Simulation summary

Calculations on Ca_Al in corundum (aluminium oxide) (charge +2, spin 3/2, about C3 symmetry, nucleus: Al with 6 O at 1.80 to 2.04 Å, 2.0 Å from the atom with the most spin, mean of 3 alike) with r²SCAN on HSE06 geometries (remark: the ground state is unsure; the isotropic part lacks core polarization) yield an isotropic ²⁷Al hyperfine coupling a of -4.58 MHz and an axial ²⁷Al hyperfine coupling b (A∥ = a + 2b) of -0.21 MHz.

Calculations on Ga on Al's site next to Hf on Al's site in wurtzite AlN (P63mc) (charge 0, spin 1/2, about C1 symmetry, nucleus: Al with 4 N at 1.90 to 1.92 Å, 2.97 Å from the atom with the most spin) with PBEsol on HSE06 geometries (remark: the isotropic part lacks core polarization) yield an isotropic ²⁷Al hyperfine coupling a of 22.0 MHz and an axial ²⁷Al hyperfine coupling b (A∥ = a + 2b) of 7.08 MHz.